r2SCAN meta-GGA run on Ca₃Ir₂Si₄ in C2/m finished: imaginary part of the interband dielectric function at 0.5 eV = 37, imaginary part of the interband dielectric function at 0.75 eV = 27, imaginary part of the interband dielectric function at 1 eV = 21, imaginary part of the interband dielectric function at 1.25 eV = 20, imaginary part of the interband dielectric function at 1.5 eV = 16, imaginary part of the interband dielectric function at 2 eV = 14
r2SCAN meta-GGA run on Os₄Al₁₃ in C2/m finished: imaginary part of the interband dielectric function at 0.5 eV = 26, imaginary part of the interband dielectric function at 0.75 eV = 17, imaginary part of the interband dielectric function at 1 eV = 8.7, imaginary part of the interband dielectric function at 1.25 eV = 7.5, imaginary part of the interband dielectric function at 1.5 eV = 8.2, imaginary part of the interband dielectric function at 2 eV = 8.1
r2SCAN meta-GGA run on Ni3AgSi6 in R-3m finished: imaginary part of the interband dielectric function at 3 eV = 16, imaginary part of the interband dielectric function at 5 eV = 9.7
r2SCAN meta-GGA run on ScIn₂Ga in P4/mmm finished: imaginary part of the interband dielectric function at 0.5 eV = 29, imaginary part of the interband dielectric function at 0.75 eV = 18, imaginary part of the interband dielectric function at 1 eV = 41, imaginary part of the interband dielectric function at 1.25 eV = 35, imaginary part of the interband dielectric function at 1.5 eV = 42, imaginary part of the interband dielectric function at 2 eV = 29
r2SCAN meta-GGA run on Ba3Zn2Sn7 in Cmmm finished: imaginary part of the interband dielectric function at 0.5 eV = 79, imaginary part of the interband dielectric function at 0.75 eV = 48, imaginary part of the interband dielectric function at 1 eV = 44, imaginary part of the interband dielectric function at 1.25 eV = 34, imaginary part of the interband dielectric function at 1.5 eV = 24, imaginary part of the interband dielectric function at 2 eV = 18
r2SCAN meta-GGA run on Zr₃PdIn₄ in P4/mmm finished: imaginary part of the interband dielectric function at 3 eV = 15, imaginary part of the interband dielectric function at 5 eV = 11
r2SCAN meta-GGA run on Mg₂Pd₆BP in P-1 finished: imaginary part of the interband dielectric function at 0.5 eV = 41, imaginary part of the interband dielectric function at 0.75 eV = 32, imaginary part of the interband dielectric function at 1 eV = 27, imaginary part of the interband dielectric function at 1.25 eV = 22, imaginary part of the interband dielectric function at 1.5 eV = 19, imaginary part of the interband dielectric function at 2 eV = 17
r2SCAN meta-GGA run on Pt₉Zn₂Sn in P4/mmm finished: imaginary part of the interband dielectric function at 3 eV = 14, imaginary part of the interband dielectric function at 5 eV = 6.8
r2SCAN meta-GGA run on LaNiCu in Pmma finished: imaginary part of the interband dielectric function at 3 eV = 14, imaginary part of the interband dielectric function at 5 eV = 4.8
r2SCAN meta-GGA run on YAuSi₂ in P2₁/m finished: imaginary part of the interband dielectric function at 3 eV = 17, imaginary part of the interband dielectric function at 5 eV = 8.4
r2SCAN meta-GGA run on LaSc₂O₄ in Fd-3m finished: imaginary part of the interband dielectric function at 0.5 eV = 1.3, imaginary part of the interband dielectric function at 0.75 eV = 1.1, imaginary part of the interband dielectric function at 1 eV = 1.2, imaginary part of the interband dielectric function at 1.25 eV = 0.83, imaginary part of the interband dielectric function at 1.5 eV = 0.95, imaginary part of the interband dielectric function at 2 eV = 0.49
r2SCAN meta-GGA run on YScIr₄ in F-43m finished: imaginary part of the interband dielectric function at 0.5 eV = 78, imaginary part of the interband dielectric function at 0.75 eV = 78, imaginary part of the interband dielectric function at 1 eV = 66, imaginary part of the interband dielectric function at 1.25 eV = 49, imaginary part of the interband dielectric function at 1.5 eV = 39, imaginary part of the interband dielectric function at 2 eV = 51